Calculated properties

| Crystal | Space group | Theory | Relative energy vs. the R3c polymorph [meV/atom] |
|---|---|---|---|
| LiTaO3 | Cmcm, orthorhombic | AM05 | 176.0 |
| ZnGeO3 | Pnma | DFT-r2SCAN | 18.79 |